Computed values

CaAg4SnTe4 (P-3m1)
functional: HSEsol
volume per atom: 26.6 Å³ per atom